{"compound": "a (111) superlattice of perovskite BaTiO3 and CaTiO3", "system": "2 and 2 cation planes in turn, stress-free, space group R3, pseudocubic axes a ≤ b ≤ c, single domain at 0 K and fixed strain", "method": "LDA", "remark": "the same calculation in r2SCAN+rVV10 missed its lab check; the cell is polar, so this may be a frozen ferroelectric's response", "out-of-plane dielectric constant between fields of ±1 MV/cm": 68.0, "induced polarization at 1 MV/cm perpendicular to the layers, stiffer sense [μC/cm2]": 4.82, "Wst at 1 MV/cm out of plane, in the stiffer sense [J/cm³]": 2.30, "ΔP at 1 MV/cm normal to the layers, softer sense [μC/cm2]": 7.03, "energy density stored by a 1 MV/cm field perpendicular to the layers, in the softer (more polarizable) sense [J/cm³]": 3.84}
{"compound": "Ruddlesden-Popper-type Ba4Zr3O10", "system": "(001) film biaxially strained by 0%, I4/mmm structure, indexed on the parent RP cell with a ≤ b, single domain, clamped at constant strain, 0 K", "method": "r2SCAN+rVV10 with PBEsol's Born charges and ε∞", "remark": "not checked against measurements", "out-of-plane εr between E = −1 and +1 MV/cm": 27.5, "induced out-of-plane polarisation at a field of 1 MV/cm [μC/cm2]": 2.34, "dielectric energy storage density under a field of 1 MV/cm perpendicular to the film [J/cm³]": 1.17}
{"compound": "8-formula-unit perovskite SrTiO3 cell containing 2 Er in place of Ti and 1 vacant O site", "system": "lowest-energy configuration found, zero stress, space group P1, pseudocubic axes a ≤ b ≤ c, single-domain response at 0 K and constant strain", "method": "PBEsol", "remark": "the same calculation in r2SCAN+rVV10 missed its lab check; the cell is polar, so this may be a frozen ferroelectric's response; omits the quantum motion that keeps real SrTiO3 non-polar", "relative permittivity εr in the a direction from the D–E chord between ±1 MV/cm": 39.2, "ΔPa at E = 1 MV/cm (stiffer polarity) [μC/cm2]": 3.02, "stored energy density ∫E dP from 0 to 1 MV/cm along a, in the stiffer sense [J/cm³]": 1.48, "dielectric polarisation induced along a by a 1 MV cm⁻¹ field in the higher-permittivity sense [μC/cm2]": 3.75, "Wst (1 MV/cm, E ∥ a, softer sense) [J/cm³]": 1.97}
{"compound": "rutile (TiO2)_16 cell with B occupying 3 of the Ti sites and 1 of the interstitial sites", "system": "minimum-energy configuration among those tried, relaxed to σ = 0, SG P1, ideal rutile axes a ≤ b, one domain, 0 K, constant strain", "method": "PBEsol", "remark": "the same calculation in r2SCAN+rVV10 missed its lab check; the rutile cell can't hold a distortion that may lower it; the cell is polar, so this may be a frozen ferroelectric's response; undoped rutile TiO2 comes out much too soft", "b-axis relative permittivity between −1 and +1 MV/cm": 73.4, "field-induced polarization at 1 MV/cm along the b axis, for the stiffer field polarity [μC/cm2]": 6.39, "stored energy density ∫E dP from 0 to 1 MV/cm along b, on the stiffer side of the P–E curve [J/cm³]": 2.91, "ΔPb from 0 to 1 MV/cm (E ∥ b, softer sense) [μC/cm2]": 6.43, "energy-storage density W at E = 1 MV/cm (E ∥ b, softer polarity) [J/cm³]": 3.01}
{"compound": "layered perovskite Sr4Ti3O10 (Ruddlesden-Popper) with 1 La in place of Sr and 1 Sc in place of Ti for every 2 formula units", "system": "minimum-energy arrangement found, unstressed, SG P1, Ruddlesden-Popper parent axes a ≤ b, single domain, T = 0 K, fixed strain", "method": "PBEsol", "remark": "the same calculation in r2SCAN+rVV10 missed its lab check; the Ruddlesden-Popper cell can't hold tilts that may lower it; the cell is polar, so this may be a frozen ferroelectric's response", "relative permittivity εr in the a direction from the D–E chord between ±1 MV/cm": 121, "ΔPa at E = 1 MV/cm (stiffer polarity) [μC/cm2]": 10.14, "stored energy density ∫E dP from 0 to 1 MV/cm along a, in the stiffer sense [J/cm³]": 4.55, "dielectric polarisation induced along a by a 1 MV cm⁻¹ field in the higher-permittivity sense [μC/cm2]": 11.16, "Wst (1 MV/cm, E ∥ a, softer sense) [J/cm³]": 5.51}